{"formula": "Co3PdSi4", "sg": "R3, No. 146", "xc": "DFT (PBEsol)", "near-Fermi-level density of states (DOS, window half-width ≈ 0.2 eV) [states/eV per atom]": 0.433, "VRH shear modulus G [GPa]": 93.13, "VRH Young's modulus [GPa]": 245.2, "elastic stiffness coefficient c11 [GPa]": 348.8, "elastic stiffness coefficient c12 [GPa]": 155.0, "elastic stiffness coefficient c13 [GPa]": 158.2}